Computed values

At the GFN1-xTB (tight binding) level, ordered Si0.25Ge0.75C (No. 221) shows a B0 of 184 GPa.
According to r²SCAN, La substituting for Sr in SrPd5 (P6/mmm) (1 in 6) has a cell parameter a of 5.406 Å, a unit cell dimension c of 4.411 Å, an average bond length at the dopant site (18 nearest neighbors) of 3.340 Å and a ΔV/V (per-atom volumes) of -0.129 %.
At the PBE+D3(BJ) level, the (110) surface of zinc-blende CdTe (F-43m) (4.7 Å film) shows a calculated min. direct gap of 1.948 eV. Experimentally, bulk CdTe (F-43m) has a band gap of 1.5 eV (bulk).
According to optB88-vdW, a neutral Se vacancy (next to 3 W) in WMoSe4 (P-6m2) (under -1.6% of biaxial strain in the (0001) plane, 24-atom cell, from the pure elements) has a defect formation enthalpy ΔHf of 2.46 eV.
According to GGA-PBEsol, Cd5S3SeTe (No. 160) has a lowest zone-center optical phonon frequency (negative if imaginary) of 21.56 cm⁻¹.
At the GGA-PBEsol level, a 2D sheet of WTe2 shows a vacuum work function of 4.43 eV.
At the GGA-PBE level, the (11-20) surface plane of InAlAsSb (No. 160) (slab thickness = 3.9 Å) shows an ionization potential (IP) of 4.96 eV.
At the GGA-PBEsol level, the (11-20) surface plane of wurtzite BeTe (No. 186) (slab thickness = 16.0 Å) (remark: doubtful: it includes the strain energy of another functional's geometry) shows a γ_surf of 0.48 J/m².
According to LDA, a neutral monovacancy (Vac_Co) in Co (No. 225) (27-atom simulation cell) has a DOS near EF (about ±0.4 eV) of 1.242 states/eV per atom, a spin polarisation near the Fermi level of -46.73 %, a total magnetic moment per cell of 41.38 μ_B and a highest spin magnetic moment among all atomic sites of 1.670 μ_B.
According to GGA-PBE, the (010) surface plane of M-type LuTaO4 (slab thickness = 10.9 Å) has an average nearest-neighbor distance ⟨dNN⟩ of 1.941 Å, an extent of the slab's atomic coordinates along the surface normal of 10.14 Å and a shortest interatomic distance of 1.870 Å.
At the GGA-PBE level, the (110) surface plane of Nb3Al8 (No. 12) (slab thickness = 3.5 Å) shows a DOS near EF (about ±0.2 eV) of 0.574 states/eV per atom.
At the HSE06@PBE level, Ga3Al4As7 (Cm) shows a calculated largest eigenvalue gap in the neighborhood of the Fermi level of 1.500 eV and a calculated energy gap between occupied and unoccupied states of 1.500 eV.